DFT results

compound, system, method, remark, result
ligand-exchange intermediate for YCl3(g) + SiH2Cl2(g) → YHCl2(g) + SiHCl3(g), "singlet, with both the old and the new bonds", r2SCAN-D4//ωB97X-D3(BJ), not checked against measurements, enthalpy at 298 K relative to the separated reactants 35.2 kJ/mol
amorphous indium gallium zinc oxide with an atomic ratio of In:Ga:Zn = 1:3:6, "O atom (bonded to 1 Ga and 2 Zn; to 1 Ga and 3 Zn without the defect; 3.00 Å from the defect) at interstitial H (charge -1; as a hydroxyl; nearest metals Zn at 2.2 Å, Zn at 2.4 Å, Ga at 2.4 Å, Zn at 2.7 Å and Zn at 2.8 Å)", r2SCAN, "such values missed their lab check; a learned potential made the glass; metals trap two of the electrons, and in HSE06 such forms are almost never as stable as charge +1; includes a lasting rearrangement of the glass", quadrupole coupling C_Q of ¹⁷O 4.50 MHz; field-gradient asymmetry η 0.62